{"compound": "cubic PtAl2", "space_group": "Fm-3m, #225", "system": "Ir impurity, chemical potentials bounded by the elemental phases or spontaneous vacancy formation, competing compounds not considered", "method": "optB86b-vdW on r²SCAN geometries", "remark": "the same calculation in r2SCAN missed its lab check", "equilibrium activation energy for diffusion by the Al vacancy mechanism, relative to its most stable site (Pt-rich limit) [eV]": 2.08, "equilibrium activation energy for diffusion by the Al vacancy mechanism, relative to its most stable site (Al-rich limit) [eV]": 7.27}
{"compound": "cubic AuAl2", "space_group": "Fm-3m, #225", "system": "Ta impurity, chemical potentials bounded by the elemental phases or spontaneous vacancy formation, competing compounds not considered", "method": "optB86b-vdW on r²SCAN geometries", "remark": "the same calculation in r2SCAN missed its lab check", "equilibrium activation energy for diffusion by the Al vacancy mechanism, relative to its most stable site (Au-rich limit) [eV]": 2.13, "equilibrium activation energy for diffusion by the Al vacancy mechanism, relative to its most stable site (Al-rich limit) [eV]": 2.79}
{"compound": "tetragonal NbAl3", "space_group": "I4/mmm, #139", "system": "Co impurity, chemical potentials bounded by the elemental phases or spontaneous vacancy formation, competing compounds not considered", "method": "RPBE on r²SCAN geometries", "remark": "the same calculation in r2SCAN missed its lab check", "equilibrium activation energy for diffusion by the Al vacancy mechanism, relative to its most stable site (Nb-rich limit) [eV]": 2.80, "equilibrium activation energy for diffusion by the Al vacancy mechanism, relative to its most stable site (Al-rich limit) [eV]": 4.54}
{"compound": "tetragonal CuAl2", "space_group": "I4/mcm, #140", "system": "Cd impurity, chemical potentials bounded by the elemental phases or spontaneous vacancy formation, competing compounds not considered", "method": "r2SCAN", "remark": "this method missed its lab check; this route is in doubt", "equilibrium activation energy for diffusion by the Al vacancy mechanism, relative to its most stable site (Cu-rich limit) [eV]": 1.58, "equilibrium activation energy for diffusion by the Al vacancy mechanism, relative to its most stable site (Al-rich limit) [eV]": 1.82}